Computed values

DFT-PBEsol predicts that Sr2RuPbO6 [#87] has a theoretical density of 6.989 g/cm3, a mean nearest-neighbour distance of 2.106 Å, a unit-cell parameter a of 5.696 Å, a lattice parameter c of 8.486 Å and a mean bond length between the Pb site and its 6 nearest neighbours of 2.261 Å.

DFT-PBEsol predicts that Bi2O2S [#139] has a theoretical density of 9.185 g/cm3, a mean nearest-neighbour distance of 2.482 Å, a unit-cell parameter a of 3.823 Å, a lattice parameter c of 11.92 Å and a mean bond length between the S site and its 20 nearest neighbours of 3.457 Å.

DFT-PBE predicts that Fe2MnNiB2 [Fmm2] has a theoretical density of 7.513 g/cm3, a mean nearest-neighbour distance of 2.154 Å, a unit-cell parameter a of 4.251 Å, a b-axis lattice constant of 7.166 Å, a lattice parameter c of 7.166 Å and a mean bond length between the Mn site and its 15 nearest neighbours of 2.498 Å.

In experiments on PdSe (P42/m), the density is 7.8 g/cm³. DFT-PBE gives PdSe [#225] a theoretical density of 8.322 g/cm3, a mean nearest-neighbour distance of 2.645 Å, a unit-cell parameter a of 5.289 Å and a minimum pair distance r_min around Pd sites of 2.645 Å.